Calculated properties

The (01-111) facet of tungsten diboride (WB2) (No. 166) (slab: large) was studied in learned potential, on a structure that it relaxed and DFT didn't, where its adsorption energy of H2O predicted by a machine-learned interatomic potential on its own optimized structure, with no DFT optimization equals -0.87 eV, its adsorption energy of NH3 predicted by a machine-learned interatomic potential on its own optimized structure, with no DFT optimization equals -1.52 eV and its ΔE_ads(H2O) − ΔE_ads(NH3) predicted by a machine-learning force field (MLFF) on a structure relaxed by the MLFF rather than DFT equals 0.65 eV.

The (001) surface of MgNiPt5Au3 (C2/m) (slab: large) was studied in learned potential, on a structure that it relaxed and DFT didn't, where its adsorption energy of H2O predicted by a machine-learned interatomic potential on its own optimized structure, with no DFT optimization equals -0.22 eV, its adsorption energy of NH3 predicted by a machine-learned interatomic potential on its own optimized structure, with no DFT optimization equals -0.67 eV and its ΔE_ads(H2O) − ΔE_ads(NH3) predicted by a machine-learning force field (MLFF) on a structure relaxed by the MLFF rather than DFT equals 0.46 eV.

spinel magnesium gallate (100) (No. 227) (slab: large) was studied in learned potential, on a structure that it relaxed and DFT didn't, where its adsorption energy of H2O predicted by a machine-learned interatomic potential on its own optimized structure, with no DFT optimization equals -0.72 eV, its adsorption energy of NH3 predicted by a machine-learned interatomic potential on its own optimized structure, with no DFT optimization equals -0.87 eV and its ΔE_ads(H2O) − ΔE_ads(NH3) predicted by a machine-learning force field (MLFF) on a structure relaxed by the MLFF rather than DFT equals 0.15 eV.